Computed values

According to PBEsol, cubic Zr₄CN₃ (Pm3̄m, no. 221) has an energy of formation of -1.72 eV per atom.
According to PBEsol, trigonal CsLiPbF₆ (P312, no. 149) has an energy of formation of -2.43 eV per atom.
At the MS2 level, TlMgGaI2Br4 (C2) (remark: doubtful: it includes the strain energy of another functional's geometry) shows an energy of formation of -1.01 eV per atom.
According to vdW-DF2, cubic YZrPtPd (F4̄3m, no. 216) has an energy of formation of -0.95 eV per atom.
According to PBEsol, trigonal BaSr₂CaTa₂O₉ (P3̄m1, no. 164) has an energy of formation of -3.09 eV per atom.
At the SCAN+rVV10 level, tetragonal NiCuGa₂ (I4̄m2, no. 119) shows an energy of formation of -0.21 eV per atom.
According to PBEsol, LuSc3S4F4 (I4mm) has an energy of formation of -2.83 eV per atom.
At the r2SCAN level, monoclinic Zn₂HgPI₃ (Pm, no. 6) shows an energy of formation of -0.57 eV per atom.